At the r²SCAN level, BaY2O4 in Fd-3m shows an ε_∞ of 3.65, an ionic contribution to the dielectric constant of 11.2, a RI of 1.91, a Δn of 0.000, a sub-gap reflectivity R of 0.098 and an electronic part of the polarisability (α_el) of 13.8 Å³ per formula unit.
At the HSE06 level, ScWO4 in Cmmm shows an ε_∞ of 4.83, a RI of 2.20, a Δn of 0.246, a sub-gap reflectivity R of 0.140 and an electronic part of the polarisability (α_el) of 9.40 Å³ per formula unit.
At the r2SCAN and HSE06 level, AuRhF6 in R-3 shows an ε_∞ of 7.06, an ionic contribution to the dielectric constant of 3.89, a RI of 2.66, a Δn of 0.279, a sub-gap reflectivity R of 0.205 and an electronic part of the polarisability (α_el) of 16.6 Å³ per formula unit.
At the r2SCAN and r2SCAN+rVV10 level, β-Bi₅O₇I (remark: has imaginary modes) shows an ε_∞ of 5.82, a RI of 2.41, a Δn of 0.164, a sub-gap reflectivity R of 0.171, an electronic part of the polarisability (α_el) of 35.8 Å³ per formula unit and a highest LO frequency of the IR-active modes of 624 cm^-1.
According to r2SCAN+U and HSE06, Fe₃Si₂O₈ in P2₁/c has an ε_∞ of 3.89, an ionic contribution to the dielectric constant of 6.99, a RI of 1.97, a Δn of 0.038, a sub-gap reflectivity R of 0.107 and an electronic part of the polarisability (α_el) of 16.8 Å³ per formula unit.
At the r2SCAN and HSE06 level, Tl₂PbCuN₆O₁₂ in Fmmm shows an ε_∞ of 3.43, an ionic contribution to the dielectric constant of 12.1, a RI of 1.85, a Δn of 0.087, a sub-gap reflectivity R of 0.089 and an electronic part of the polarisability (α_el) of 32.7 Å³ per formula unit.
At the r2SCAN+U+rVV10 and HSE06 level, VF3·2H2O in P21/c shows an ε_∞ of 2.30, an ionic contribution to the dielectric constant of 2.91, a RI of 1.52, a Δn of 0.052, a sub-gap reflectivity R of 0.042 and an electronic part of the polarisability (α_el) of 6.49 Å³ per formula unit.
According to r2SCAN+U and HSE06, CaNi₂P₂O₈ in C2/c has an ε_∞ of 2.94, a RI of 1.72, a Δn of 0.023, a sub-gap reflectivity R of 0.069, an electronic part of the polarisability (α_el) of 14.4 Å³ per formula unit and a highest LO frequency of the IR-active modes of 1180 cm^-1.
At the r²SCAN level, Tb₂O₂S in P3̄m1 shows an ε_∞ of 4.80, an ionic contribution to the dielectric constant of 8.24, a RI of 2.19, a Δn of 0.008, a sub-gap reflectivity R of 0.139 and an electronic part of the polarisability (α_el) of 11.1 Å³ per formula unit.
According to HSE06, AgScSe₂O₈ in C2/m has an ε_∞ of 3.00, a RI of 1.73, a Δn of 0.043, a sub-gap reflectivity R of 0.072 and an electronic part of the polarisability (α_el) of 16.8 Å³ per formula unit.
At the HSE06 level, C₄H₄Li₂O₆ in Cc shows an ε_∞ of 2.37, a RI of 1.54, a Δn of 0.108, a sub-gap reflectivity R of 0.045 and an electronic part of the polarisability (α_el) of 10.7 Å³ per formula unit.
At the r²SCAN level, Be₅Te₃Se₂ in I4̄m2 shows an ε_∞ of 6.42, an ionic contribution to the dielectric constant of 1.70, a RI of 2.53, a Δn of 0.006, a sub-gap reflectivity R of 0.188 and an electronic part of the polarisability (α_el) of 31.3 Å³ per formula unit.
According to HSE06, Fe₅O₇ in Cm has an ε_∞ of 6.80, a RI of 2.61, a Δn of 0.274, a sub-gap reflectivity R of 0.199 and an electronic part of the polarisability (α_el) of 18.5 Å³ per formula unit.
As measured, MgP2O6 (amorphous) has a refractive index of 1.4974 (at 546.06 nm, melt-quenched glass). According to HSE06, MgP₂O₆ in C2/c has an ε_∞ of 2.43, a RI of 1.56, a Δn of 0.035, a sub-gap reflectivity R of 0.048 and an electronic part of the polarisability (α_el) of 8.15 Å³ per formula unit.
According to r2SCAN and HSE06, orthorhombic perovskite TcSrO₃ in Pnma has an ε_∞ of 6.10, an ionic contribution to the dielectric constant of 16.0, a RI of 2.47, a Δn of 0.009, a sub-gap reflectivity R of 0.180 and an electronic part of the polarisability (α_el) of 9.30 Å³ per formula unit.
At the HSE06 level, Mg₂CaSr₃Ba₂Si₄O₁₆ in P3m1 shows an ε_∞ of 3.07, a RI of 1.75, a Δn of 0.038, a sub-gap reflectivity R of 0.075 and an electronic part of the polarisability (α_el) of 35.2 Å³ per formula unit.
At the r2SCAN and r2SCAN+rVV10 level, Zn₅Te₄Se in P3m1 shows an ε_∞ of 7.45, an ionic contribution to the dielectric constant of 2.58, a RI of 2.73, a Δn of 0.037, a sub-gap reflectivity R of 0.215 and an electronic part of the polarisability (α_el) of 43.9 Å³ per formula unit.
At the r2SCAN+U and HSE06 level, TaWO5 in C2/c (remark: has imaginary modes) shows an ε_∞ of 5.50, a RI of 2.35, a Δn of 0.331, a sub-gap reflectivity R of 0.162, an electronic part of the polarisability (α_el) of 12.2 Å³ per formula unit and a highest LO frequency of the IR-active modes of 994 cm^-1.
At the r2SCAN and HSE06 level, Ru₃Ca₂O₈ in C2/m shows an ε_∞ of 5.39, an ionic contribution to the dielectric constant of 9.06, a RI of 2.32, a Δn of 0.681, a sub-gap reflectivity R of 0.158 and an electronic part of the polarisability (α_el) of 23.6 Å³ per formula unit.
According to r2SCAN+U and HSE06, TbNi(SO4)(OH)3 in P212121 has an ε_∞ of 2.80, an ionic contribution to the dielectric constant of 4.65, a RI of 1.67, a Δn of 0.031, a sub-gap reflectivity R of 0.063 and an electronic part of the polarisability (α_el) of 12.0 Å³ per formula unit.
When Nb2PbO6 (changbaiite, R3m) is measured, the refractive index is 2.485 (at 589 nm, in the basal plane). According to r²SCAN, Nb₂PbO₆ in R3 (remark: has imaginary modes) has an ε_∞ of 5.48, a RI of 2.34, a Δn of 0.020, a sub-gap reflectivity R of 0.161, an electronic part of the polarisability (α_el) of 17.7 Å³ per formula unit and a highest LO frequency of the IR-active modes of 917 cm^-1.
According to HSE06, InSnMoO6 in P42nm has an ε_∞ of 5.00, a RI of 2.24, a Δn of 0.139, a sub-gap reflectivity R of 0.146 and an electronic part of the polarisability (α_el) of 14.8 Å³ per formula unit.
At the r²SCAN level, ε-V₄Ag₂O₁₁ shows an ε_∞ of 6.47, an ionic contribution to the dielectric constant of 27.3, a RI of 2.54, a Δn of 0.252, a sub-gap reflectivity R of 0.190 and an electronic part of the polarisability (α_el) of 31.4 Å³ per formula unit.
According to r2SCAN and r2SCAN+rVV10, MgHgSe2 in Cm has an ε_∞ of 6.66, an ionic contribution to the dielectric constant of 5.99, a RI of 2.58, a Δn of 0.104, a sub-gap reflectivity R of 0.195 and an electronic part of the polarisability (α_el) of 17.1 Å³ per formula unit.